Computed values

Q: What does DFT (PBEsol) give for Ta$_{4}$Ga$_{2}$N (Pbam, No. 55)?
A: The heat of formation is -0.5 eV atom⁻¹.

Q: What does hybrid DFT (HSE06) give for Nb$_{6}$Ni$_{7}$ (R$\bar{3}$m, No. 166)?
A: The density of states N(E) averaged over approximately E$_{F}$ ± 0.4 eV is 0.823 states/eV per atom.

Q: What does DFT (PBEsol) give for a thin (010)-oriented layer of Ti$_{5}$In (~12 Å thick, outermost Ti replaced by Zr)?
A: The density of states N(E) averaged over approximately E$_{F}$ ± 0.2 eV is 1.165 states/eV per atom, the spin polarization near the Fermi level is -0.79 % and the maximum site-projected spin moment is 0.089 μ_B.

Task: estimate the DFT (PBEsol) result for a neutral S vacancy (site 2 of 4) in a sheet of SnPt3S8 (36-atom cell) (remark: doubtful).
Answer: electron affinity 5.2 eV

Task: estimate the DFT (r2SCAN) result for MoFe$_{4}$ (I4/mmm, No. 139) (remark: doubtful).
Answer: V/N 12 Å^3/atom

Task: estimate the vdW-DF2 result for TiNi$_{3}$Si$_{8}$ (R$\bar{3}$m, No. 166).
Answer: density of states N(E) averaged over approximately E$_{F}$ ± 0.4 eV 0.464 states/eV per atom

Q: What does DFT (PBEsol) give for LaSb (P4/mmm) (remark: doubtful)?
A: The density of states N(E) averaged over approximately E$_{F}$ ± 0.2 eV is 0.472 states/eV per atom and the Fermi velocity averaged over the Fermi surface is 3.848 10⁵ m/s.

Q: What does hybrid DFT (HSE06) give for Sb substituting for Se (next to 3 Mg and 1 Zn) in Mg2CdZn2Se5 (Imm2) (5% Sb) (remark: doubtful)?
A: The calculated widest DOS gap near the Fermi level E$_{F}$ is 1.107 eV.